HSE06 at r2SCAN's lattice predicts that C on Si's site next to a vacancy of O in alpha-quartz SiO2 [P3221] (charge +2, C1 symmetry, local vibrational mode: the 2nd highest of 2 found about its light atoms) (remark: its lab check passed, but had no case like this; further local modes may be missing) has a harmonic wavenumber ν̃ of 1534 cm-1.
HSE06 ΔSCF on r2SCAN+rVV10 geometries predicts that an N atom (bonded to 2 C and Zr; accepting an H bond from O; one of 2 alike) of intact adsorbed ZrCp(NMe2)3 on HfO2(-111) (monoclinic, hydroxylated, 2.3 terminal OH nm⁻² + 2.3 bridging OH nm⁻²) (adsorption density 0.76 nm⁻²) (remark: not checked against measurements) has a N 1s core-level shift relative to N bonded to 2 C and Zr in gas-phase ZrCp(NMe2)3 of 0.25 eV.
HSE06 ΔSCF on r2SCAN+rVV10 geometries predicts that a surface N atom (bonded to 2 H and Si, and to Zr of the adsorbate; 0.2 Å above the adsorbate-free surface's top heavy atom) beside the adsorbed product of the step N-H* + Zr(NMe2)4 → N-Zr(NMe2)3* + HNMe2 on β-Si3N4(0001) with 6.0 NH2 and 6.0 NH per nm² (coverage 0.67 per nm²) (remark: its lab check passed, but had no case like this; the product may have lower forms) has a N 1s binding energy (referenced to the vacuum level of the adsorbate-free surface, calibrated to one measured line) of 402.59 eV and a N 1s BE shift from the substrate signal of 2.15 eV.
harmonic transition-state theory on optB88-vdW//rev-vdW-DF2 predicts that the reaction Hf(N(CH3)2)(NH3)* → Hf(HN(CH3)2)(NH2)* on Hf/N-terminated HfN(100) (remark: the same calculation in rev-vdW-DF2 missed its lab check on barriers; the program warned about an electronic state; further bonds break past the saddle) has a log10 of the forward rate constant in s⁻¹ at 200 °C of 1.4, a log10 of the forward rate constant in s⁻¹ at 300 °C of 3.2, a log10 of the forward rate constant in s⁻¹ at 400 °C of 4.5 and a log₁₀ of the backward rate constant kb (s⁻¹) at 300 °C of 3.0.
r2SCAN+rVV10 gives Zn/Hf co-doped zinc-blende GaN (12.5% Zn and 12.5% Hf, as fractions of cation sites) (zero external stress, random alloy modelled by one Ga36Zn6Hf6N48 SQS) (remark: not checked against measurements) a lattice parameter a of 4.556 Å.
r2SCAN+rVV10 gives vacancy-compensated antipolar Pbca-Hf0.5Zr0.5O2 (3.12 cation% Al, 3.12 cation% Ga, 1.56% of O sites vacant) (zero external stress, random alloy modelled by one Hf15Zr15AlGaO63 SQS) (remark: not checked against measurements) a total energy relative to the ferroelectric orthorhombic phase (Pca21) of -4.5 meV per formula unit.
LAK on r2SCAN geometries predicts that an O atom (bonded to 3 In and 1 Zn; 2.56 Å from the defect) (the higher in coupling of 2 such) at interstitial H (charge -1; as H on metal; nearest metals In at 1.9 Å, In at 1.9 Å, In at 2.5 Å, In at 2.8 Å and Zn at 3.3 Å) in amorphous oxide with a metal composition of In:Ga:Zn = 5:1:3 (remark: such values missed their lab check; a learned potential made the glass; usually not the lowest form at this charge) has a C_Q(¹⁷O) of 4.25 MHz.
HSE06 (relaxed in HSE06) gives chlorine interstitial (Cl_i) in amorphous InGaZnO4 (site that at charge -1 holds Cl as chloride bridging one Zn cation at 2.42 Å and two In cations at 2.95 and 2.96 Å, Fermi energy at the conduction band bottom, half of one Cl2 molecule as reference) (remark: a learned potential made the glass; not checked against measurements; one site in one model) an E^f (q = -1) of -0.22 eV.